| compound | method | remark | shortest interatomic distance to Co at the equilibrium adsorption site (lowest in energy) [angstrom] | zad − z_top(clean) at the lowest-energy site [angstrom] | Bader charge at the lowest-energy site [e] | unsigned Hirshfeld spin moment of the adatom in its ground-state adsorption site [μB] |
|---|---|---|---|---|---|---|
| single Mo adatom on the Co_0.75Pb_0.25 top layer of Co(0001) | RPBE | the adatom is metastable, as it's lower once it enters or rearranges the surface; the added element's arrangement is assumed | 2.32 | 0.51 | 0.22 | 0.15 |